First-principles data

## monoclinic HfO$_{2}$, N on the O site paired with Y on the Hf site ($\mathrm{N_{O}}$–$\mathrm{Y_{Hf}}$), charge -1, spin 1/2, on the O site with 4 Hf at a mean 2.20 Å, about C1 symmetry, nucleus: O with 2 Hf at 2.00 to 2.08 Å and 1 Y at 2.16 Å, 2.67 Å from the atom with the most spin
r2SCAN on HSE06 geometries results
remark: this charge is never the stable one
nuclear quadrupole coupling constant of ¹⁷O: -1.01 MHz
Voronoi spin population of the atom: 0.027 electrons